Simulation summary

[DD-PBE0 on HSE06 geometries] monoclinic zirconium dioxide, Ga_Zr-N_O complex, charge +3, spin 1/2, on the O site with 3 Zr at a mean 2.09 Å, about C1 symmetry, nucleus: Zr with 7 O at 2.07 to 2.31 Å, 3.26 Å from the atom with the most spin: e²qQ/h (⁹¹Zr) = -45.7 MHz, atomic spin population (Voronoi partitioning) = 0.012 electrons